r²SCAN gives CaBaO2 (P4/mmm, No. 123) a mean atomic volume of 18.0 Å^3/atom.

LDA predicts that AlWZrC (P$\bar{3}$m1, no. 164) has a mean atomic volume of 14.7 Å^3/atom.